Simulation summary

BeCd7S6Se2 (P3m1), +2% biaxial strain in the (11-20) plane by PBEsol => electron band mass 0.12 m_e
ordered ZnTe0.5Se0.5 (P-4m2) by PBEsol+U+D4 => electron band mass 0.09 m_e
AuNaSe (Cmme) by PBEsol => electron band mass 0.29 m_e
InSbS3Se (P1) by r²SCAN => electron band mass 0.39 m_e
ordered Mg0.25Zn0.75Se (P-43m) by PBEsol => electron band mass 0.11 m_e
C14H8N2 (P21), at 3 GPa by r²SCAN+rVV10 (remark: doubtful: this method may have relaxed the cell to another structure than the given one) => electron band mass 2.01 m_e
ZnLiNaTe2 (P3m1), +3% biaxial strain in the (0001) plane by mTASK => electron band mass 0.19 m_e
Mg6GeO8 (Fm-3m), +0.8% biaxial strain in the (001) plane by mTASK => electron band mass 0.43 m_e
Zn4InAlO7 (P63/mmc), -0.8% uniaxial strain along [1-100] by PBEsol => electron band mass 0.22 m_e
LuCaNaH6 (P-6), +1.6% biaxial strain in the (11-20) plane, other dimensions held by r²SCAN+rVV10 => electron band mass 1.05 m_e
ordered MgS0.4Se0.2Te0.4 (Cm) by r²SCAN => electron band mass 0.23 m_e
C10H12O8 (P-1), at 6 GPa by rVV10 => electron band mass 3.51 m_e